According to r²SCAN, ZrC (P63mc, No. 186) has a calculated band gap of 0.83 eV.

At the WC level, a 2D sheet of WSSe (both in-plane lattice constants changed by +1.5%) shows a calculated smallest direct gap of 1.639 eV.

According to DFT-LDA, ordered Zr0.5Ti0.5Cl4 (P2, No. 3) has an electron effective mass of 4.41 electron masses.

At the GGA-PBEsol level, CuAgTi2 (P4mm, No. 99) ([001]–[100] shear strain: +3.38%) shows a density of states within about 0.2 eV of the Fermi level of 0.582 states/eV per atom, a mean Fermi velocity of 3.692 10⁵ m/s, an energy relative to the unstrained cell of 5.102 meV/atom and a shear stress of 3.131 GPa.

At the HSE06@PBE level, SnBr4 (P-43m) shows a calculated smallest direct gap of 3.070 eV.

According to PBEsol+D3(BJ), a 2D sheet of BN has a calculated band gap of 4.66 eV.

At the PBE0 level, B1 CaSe (uniaxial strain ε = +1.2% along [111]) shows a calculated band gap of 3.73 eV. In the lab, unstrained CaSe (NaCl structure, Fm-3m) shows a band gap of 3.85 eV (2 K, indirect, X-Gamma).

At the GGA-PBEsol level, Hf2V2GeSi (P4mm) shows a lattice constant a of 3.640 Å, a lattice constant c of 7.156 Å, a density of 9.800 g/cm³ and a mean distance to the nearest neighbour of 2.588 Å.

At the GGA-PBE level, NbW2CN2 (Cm, No. 8) (Cm site ordering, fraction of unlike pairs = 56%) shows a formation energy of -0.40 eV per atom.

According to GGA-PBE, Ge2HfSiO6 (P4/mmm, No. 123) has a volume of 11.8 Å³ per atom.

At the GFN1-xTB (tight binding) level, ordered Sn0.3Si0.7 (R3m, No. 160) (+1.5% (0001) biaxial strain, out-of-plane dimension fixed) shows an energy relative to the unstrained cell of 4.406 meV/atom and a mean in-plane stress, positive in tension of 1.885 GPa.

According to PET-MAD-S 1.6+D3(BJ) (machine-learned potential), NbIr2BiS8 (Pmn21, No. 31) (under biaxial strain of +2% in the (001) plane) has a volume of 21.0 Å³ per atom.